First-principles data

When AgHgS (Cmcm) is calculated with AM05 (remark: doubtful), the density of states within about 0.4 eV of the Fermi energy is 0.172 states/eV per atom.
We ran optB88-vdW on NiPtGe2 (P21/m, no. 11) and found that its density of states within about 0.2 eV of the Fermi energy is 0.380 states/eV per atom.
We ran LDA on ordered Mg0.5Zn0.5Se (R3m, no. 160) and found that its hole effective mass mh* harmonically averaged over directions is 0.285 m_e.
We ran PBEsol on HfSi2N4 (R3m, no. 160) (-2% biaxial strain in the (11-20) plane) and found that its hole effective mass mh* harmonically averaged over directions is 1.030 m_e, its elastic strain energy is 7.490 meV/atom and its mean in-plane stress σ∥ (positive = tensile) is -5.905 GPa.
We ran PBEsol on ordered Ta0.5Nb0.5C (R-3m, no. 166) and found that its density is 11.25 g/cc, its average nearest-neighbor distance ⟨dNN⟩ is 2.219 Å, its unit-cell edge length a is 3.143 Å, its c is 15.41 Å and its shortest Nb–X distance (X any atom) is 2.232 Å.
When Mo2VSc (P2/m, no. 10) (+1.5% biaxial strain in the (010) plane) is calculated with revPBE, the volume per atom is 16.8 Å³ per atom.
When TaNb7P8 (Fmm2) is calculated with MACE-MPA-0 (machine-learned potential) (remark: without LO-TO splitting), the highest-frequency Γ mode without LO–TO splitting is 263 cm-1.
When GaScB2N4 (Amm2, no. 38) (+1% uniaxial strain along [010]) is calculated with WC, the calculated min. direct gap is 1.917 eV.
We ran r2SCAN+D3(BJ) on HgBr (P63mc, no. 186) and found that its E_f is -0.23 eV atom⁻¹. When Hg2Br2 (I4/mmm) is measured, the formation enthalpy is -206.7 kJ/mol, or -0.5356 eV/atom (298 K).
We ran PBE on Mn4LuAs2 (P42/mnm, no. 136) and found that its total magnetic moment per atom is 0.00 Bohr magnetons per atom.
We ran MACE-MPA-0 (machine-learned potential) on Ge7C (P-43m, no. 215) and found that its E_f is 0.26 eV atom⁻¹.
When ordered HgS0.875Se0.125 (P3m1, no. 156) is calculated with SevenNet-l3i5 (machine-learned potential), the lowest ω_opt(Γ) (< 0 if imaginary) is 13.39 cm-1.